DFT results

## orthorhombic TiRhSi [Pnma, no. 62]
r2SCAN results
(1/ρ)(dρ/dT) at 300 K: 0.38 % per K
electrical resistivity at 77 K: 16 uOhm cm
8 nm wire resistivity at 300 K along the best of three axes: 100 uOhm cm
current-weighted electron mean free path at 300 K: 1.4 nm
Drude scattering time τ at 300 K: 5.8 fs
electronic contribution to the thermal conductivity at 300 K (Wiedemann–Franz law): 6.4 W m⁻¹ K⁻¹

## DyAl2 [Fd-3m]
r2SCAN results
(1/ρ)(dρ/dT) at 300 K: 0.38 % per K
electrical resistivity at 77 K: 5.2 uOhm cm
8 nm wire resistivity at 300 K along the best of three axes: 62 uOhm cm
current-weighted electron mean free path at 300 K: 5.8 nm
Drude scattering time τ at 300 K: 9.5 fs
electronic contribution to the thermal conductivity at 300 K (Wiedemann–Franz law): 19 W m⁻¹ K⁻¹

## cubic Ta$_6$RhIr [Pm-3, no. 200]
r2SCAN results
(1/ρ)(dρ/dT) at 300 K: 0.36 % per K
electrical resistivity at 77 K: 3.3 uOhm cm
8 nm wire resistivity at 300 K along the best of three axes: 41 uOhm cm
current-weighted electron mean free path at 300 K: 9.7 nm
Drude scattering time τ at 300 K: 17 fs
electronic contribution to the thermal conductivity at 300 K (Wiedemann–Franz law): 37 W m⁻¹ K⁻¹

## cubic V$_7$Ge [Pm-3, no. 200]
r2SCAN results
(1/ρ)(dρ/dT) at 300 K: 0.39 % per K
electrical resistivity at 77 K: 9.3 uOhm cm
8 nm wire resistivity at 300 K along the best of three axes: 110 uOhm cm
current-weighted electron mean free path at 300 K: 1.7 nm
Drude scattering time τ at 300 K: 6.8 fs
electronic contribution to the thermal conductivity at 300 K (Wiedemann–Franz law): 8.0 W m⁻¹ K⁻¹

## ScPd6Sb [P4/mmm]
r2SCAN results
(1/ρ)(dρ/dT) at 300 K: 0.35 % per K
electrical resistivity at 77 K: 7.3 uOhm cm
8 nm wire resistivity at 300 K along the best of three axes: 57 uOhm cm
current-weighted electron mean free path at 300 K: 7.8 nm
Drude scattering time τ at 300 K: 13 fs
electronic contribution to the thermal conductivity at 300 K (Wiedemann–Franz law): 21 W m⁻¹ K⁻¹

## tetragonal V$_4$Al$_3$ [I4/mmm, no. 139]
r2SCAN results
(1/ρ)(dρ/dT) at 300 K: 0.40 % per K
electrical resistivity at 77 K: 1.7 uOhm cm
8 nm wire resistivity at 300 K along the best of three axes: 22 uOhm cm
current-weighted electron mean free path at 300 K: 7.3 nm
Drude scattering time τ at 300 K: 16 fs
electronic contribution to the thermal conductivity at 300 K (Wiedemann–Franz law): 37 W m⁻¹ K⁻¹

## fluorite-type AuIn$_2$
r2SCAN results
(1/ρ)(dρ/dT) at 300 K: 0.34 % per K
electrical resistivity at 77 K: 1.7 uOhm cm
8 nm wire resistivity at 300 K along the best of three axes: 20 uOhm cm
current-weighted electron mean free path at 300 K: 15 nm
Drude scattering time τ at 300 K: 11 fs
electronic contribution to the thermal conductivity at 300 K (Wiedemann–Franz law): 94 W m⁻¹ K⁻¹

## hexagonal NiPdAs [P-62m, no. 189]
r2SCAN results
(1/ρ)(dρ/dT) at 300 K: 0.35 % per K
electrical resistivity at 77 K: 7.7 uOhm cm
8 nm wire resistivity at 300 K along the best of three axes: 53 uOhm cm
current-weighted electron mean free path at 300 K: 3.8 nm
Drude scattering time τ at 300 K: 7.8 fs
electronic contribution to the thermal conductivity at 300 K (Wiedemann–Franz law): 19 W m⁻¹ K⁻¹